Computed values

Calculations on BCl3 on an unpassivated Si(100) wafer surface, p(2×2) with buckled dimers (coverage 0.85 per nm², intact) with HSE06-D3//r²SCAN+rVV10 (remark: the same calculation in r2SCAN+rVV10 missed its lab check; at best metastable, as a reacted form is lower in r2SCAN+rVV10) yield an adsorption energy (negative if bound) of -1.25 eV.
With RPBE-D3//r²SCAN+rVV10, we obtain for CF2/hydroxylated m-HfO2(001), bridging OH density 7.6 nm⁻² (coverage 0.95 per nm², intact) (remark: not checked against measurements; at best metastable, as a reacted form is lower in r2SCAN+rVV10) an adsorption energy (negative if bound) of -0.92 eV.
Calculations on RhCl(PF3)2 adsorbed on NH-precovered Rh(111) with 3.8 NH per nm² (1.57 nm² cell) with r²SCAN+rVV10//rev-vdW-DF2 (remark: the same calculation in rev-vdW-DF2 missed its lab check on clean surfaces; it may split as it lands; the slab's lower magnetic state isn't used) yield an adsorption energy E_ads (negative = bound) of -3.66 eV and an adsorption energy relative to that on the clean surface (positive = destabilized) of 0.21 eV.
With optB88-vdW//rev-vdW-DF2, we obtain for C2H6 adsorbed on Mo(321) (remark: the same calculation in rev-vdW-DF2 missed its lab check) an adsorption energy E_ads (negative = bound) of -0.40 eV and a formation energy ΔEf with respect to gaseous CH4 and H2 of 0.31 eV.
Calculations on Ti(NMe2)4 adsorbed on bare Ge(100), with buckled dimers (p(2×2)) (coverage 0.78 per nm², intact) with RPBE-D3//r²SCAN+rVV10 (remark: the same calculation in r2SCAN+rVV10 missed its lab check) yield an adsorption energy (negative if bound) of -1.50 eV.
With RPBE-D3//r²SCAN+rVV10, we obtain for CoCp(CO)2 adsorbed on bare Si0.5Ge0.5(100), with buckled dimers (p(2×2)) (coverage 0.82 per nm², intact) (remark: the same calculation in r2SCAN+rVV10 missed its lab check; partly dissociated, with a bond stretched by over 18%; one random arrangement of the alloy) an adsorption energy (negative if bound) of -1.21 eV.
Calculations on tricarbonyl(1,3-cyclohexadiene)ruthenium adsorbed on amorphous SiO2 with 4.1 F per nm² (coverage 0.69 per nm², intact) with RPBE-D3//r²SCAN+rVV10 (remark: not checked against measurements; one small patch, and a learned potential made the glass; the surface is metastable, as it has a lower form) yield an adsorption energy (negative if bound) of -0.69 eV.
Calculations on CH3NHCHCH2 adsorbed on the Ni (111) facet with optB88-vdW//rev-vdW-DF2 (remark: the same calculation in rev-vdW-DF2 missed its lab check) yield an adsorption energy E_ads (negative = bound) of -1.52 eV and a ΔEf (vs. CH4(g), NH3(g), H2(g)) of 2.05 eV.